DFT results

| Formula | System | Theory | Remark | Built-in voltage V<sub>bi</sub> (top minus bottom electron barrier, D = 0) [V] |
|---|---|---|---|---|
| a shorted capacitor of wurtzite Al0.67Sc0.33N (0001) between Ti-ended TiN(111) electrodes | 8 cation planes thick, ordered alloy with zigzag chains of the rarer cation, rock-salt TiN strained to fit the film, abrupt single-domain model, with Ta in place of the metal of the electrode's first plane at its top interface | RPBE on r²SCAN+rVV10 geometries | not checked against measurements; the electrode is strained by up to 5.6%; an electrode reconstructed; such voltages were far off in lab checks, mostly with the wrong sign | -0.05 |
| shorted capacitor of polar (Pca21) Hf0.5Zr0.5O2 (001) on Ti-ended TiN(111) and under Au(111) | 8 cation planes thick, ordered alloy, rock-salt TiN and fcc Au strained to fit the film, abrupt single-domain model, polarization counted from cubic fluorite | RPBE on r²SCAN+rVV10 geometries | not checked against measurements; an electrode reconstructed; such voltages were far off in lab checks, mostly with the wrong sign | 1.90 |